First-principles data

[r²SCAN+rVV10] clean Ru(0001) surface, reaction Hf(NMe2)4 → C8H23HfN4* + H* (by C-H scission; Hf(NMe2)4 = tetrakis(dimethylamido)hafnium) at a full inhibitor layer of pyridine (bound by pyridine → pyridine*; 2.5 per nm²), 1.57 nm² cell (remark: an unconfirmed saddle; the inhibitors move aside, over an unknown barrier): C–H distance of the forming or breaking bond in the activated complex = 1.58 Å, H–Ru distance of the forming or breaking bond in the activated complex = 1.86 Å, C–Ru distance of the forming or breaking bond in the activated complex = 3.02 Å